r2SCAN+D3(BJ)-ATM predicts that a neutral Mg vacancy (site 1 of 2) in Mg2Zn4S5Se [Cm] (36-atom cell) (remark: doubtful: the moment doesn't fit the electron count, so bands are partly filled on this k-mesh) has a total magnetization of the cell of 1.061 Bohr magnetons and a maximum local spin moment of 0.193 Bohr magnetons.

DFT-r2SCAN gives a Si-on-As substitution (Si_As) in zircon-type scandium arsenate [I41/amd] (doped with 25% silicon) a total magnetization of the cell of 1 Bohr magnetons and a maximum local spin moment of 0.197 Bohr magnetons.

r2SCAN+rVV10 gives a S-on-P substitution (S_P) (site 2 of 5) in In6AlP5Sb2 [R3m] (doped with 5% sulfur) (remark: doubtful) a total magnetization of the cell of 0.185 Bohr magnetons and a maximum local spin moment of 0.019 Bohr magnetons.

DFT-r2SCAN predicts that a neutral Ge vacancy (V_Ge) in Rb2GeCl4Br2 [I4/mmm] (36-atom supercell) has a total magnetization of the cell of 4 Bohr magnetons and a maximum local spin moment of 0.746 Bohr magnetons.

r2SCAN+rVV10 predicts that the neutral Re self-interstitial (Re_i) in Rb2ReBr6 [Fm-3m] (36-atom supercell) (remark: not the ground state) has a total magnetization of the cell of 9 Bohr magnetons and a maximum local spin moment of 2.173 Bohr magnetons.

DFT-PBEsol predicts that a Na-on-vanadium substitution (Na_V) in lutetium orthovanadate [C2/c] (1 out of 4) has a total magnetization of the cell of 4 Bohr magnetons and a maximum local spin moment of 0.614 Bohr magnetons.

DFT (LDA) gives a neutral K vacancy in K2MnSe2 [Ibam] (30-atom cell) (remark: not the ground state) a total magnetization of the cell of 29 Bohr magnetons and a maximum local spin moment of 4.375 Bohr magnetons.

r2SCAN+rVV10 predicts that a neutral Cr vacancy (V_Cr) (site 1 of 3) in pseudo-hollandite TlCr5S8 (28-atom supercell) (remark: not the ground state) has a total magnetization of the cell of 24 Bohr magnetons and a maximum local spin moment of 2.875 Bohr magnetons.